cubic niobium mononitride, at 1.5 GPa by WC (remark: doubtful: it includes the strain energy of another functional's geometry) => enthalpy relative to the P63/mmc phase -21.57 meV per atom
Pt₂In (space group I4/mmm, No. 139), at 15 GPa by PET-MAD-S 1.6 (machine-learned potential) => enthalpy relative to the P63/mmc phase 73.88 meV per atom